First-principles data

When the aluminum tantalate(1 0 0) surface (space group C2/m, No. 12) (5.8 Å film) is calculated with r²SCAN, the EA is 3.1 eV. When the Zn3SSeTe(0 1 0) surface (space group Cm, No. 8) (6.1 Å film) is calculated with HSE06@PBE, the EA is 3.4 eV. We ran GGA-PBE on the LaSi2NbO8(1 0 0) surface (space group I-4m2, No. 119) (6.9 Å film) and found that its EA is 4.8 eV. When the (100) surface of HfZrO4 (space group I-4m2) (8.0 Å film) is calculated with r²SCAN+SOC, the EA is 2.5 eV.